DFT results

- CaO$_5$TiZr in Pmn2$_1$: DFT-r2SCAN G 35 GPa, elastic modulus (E) 80 GPa
- HfSSi in P4/nmm: DFT-r2SCAN G 99 GPa, elastic modulus (E) 240 GPa
- Fe$_2$P$_2$Zr in Pnma, treated as non-magnetic: DFT-r2SCAN G 148 GPa, elastic modulus (E) 363 GPa
- CdO$_7$P$_2$Rb$_2$ in P2$_1$/c: r²SCAN+rVV10 G 15 GPa, elastic modulus (E) 40 GPa
- F$_2$GaHO in C2/c: r²SCAN+rVV10 G 61 GPa, elastic modulus (E) 147 GPa
- Mn2Ge3 in P-3m1: DFT-r2SCAN G 18.7 GPa, elastic modulus (E) 51.2 GPa
- F$_7$KVZr in Pnna: r²SCAN+U G 26.5 GPa, elastic modulus (E) 65 GPa
- KBiNi2O4 in P4/mmm: r²SCAN+rVV10 G 65 GPa, elastic modulus (E) 161 GPa
- Ag$_2$InTi in I4/mmm: DFT-r2SCAN G 33 GPa, elastic modulus (E) 90 GPa
- BCCr$_3$ in Cmcm: DFT-r2SCAN G 168 GPa, elastic modulus (E) 397 GPa
- rock-salt SrTe in Fm$\bar{3}$m: r²SCAN+rVV10 G 23 GPa, elastic modulus (E) 58 GPa
- Ru$_2$ScSi$_2$ in I4/mmm: DFT-r2SCAN G 72 GPa, elastic modulus (E) 190 GPa